CsPS$_3$ (Immm), neutral missing S atom (VS) (5-fold site), calculated in a cell of 40 atoms / r2SCAN / average outward relaxation of the first-neighbor shell around the defect: -0.170 Å / largest host-atom relaxation distance: 0.222 Å
TaPt$_{12}$Al$_3$ (P4/mmm), neutral missing Al atom (VAl) (site 2 of 2), calculated in a cell of 32 atoms / r2SCAN / average outward relaxation of the first-neighbor shell around the defect: -0.023 Å / largest host-atom relaxation distance: 0.135 Å
Sc$_2$Ga$_2$GeO$_8$ (C2/m), neutral missing Sc atom (VSc), calculated in a cell of 26 atoms / HSE06 / average outward relaxation of the first-neighbor shell around the defect: 0.090 Å / largest host-atom relaxation distance: 0.362 Å
ScAgSe$_2$ (P$\bar{4}$2$_1$m), neutral missing Ag atom (VAg), calculated in a cell of 32 atoms / r2SCAN / average outward relaxation of the first-neighbor shell around the defect: -0.154 Å / largest host-atom relaxation distance: 0.411 Å
rubidium silanide (RbSiH$_3$) (P2$_1$/m), neutral missing H atom (VH) (site 2 of 2), calculated in a cell of 30 atoms / r2SCAN / average outward relaxation of the first-neighbor shell around the defect: 0.401 Å / largest host-atom relaxation distance: 0.408 Å
TiIrSi (Pnma), neutral Ti on the Ir site (TiIr), calculated in a cell of 24 atoms / r2SCAN / average outward relaxation of the first-neighbor shell around the defect: 0.073 Å / largest host-atom relaxation distance: 0.128 Å
AuAg$_{14}$Zn (Amm2), neutral missing Ag atom (VAg) (site 5 of 7), calculated in a cell of 32 atoms / r2SCAN / average outward relaxation of the first-neighbor shell around the defect: -0.031 Å / largest host-atom relaxation distance: 0.054 Å
Hf8C5N3 (R-3m), neutral N vacancy, 32-atom cell / r2SCAN / average outward relaxation of the first-neighbor shell around the defect: 0.043 Å / largest host-atom relaxation distance: 0.049 Å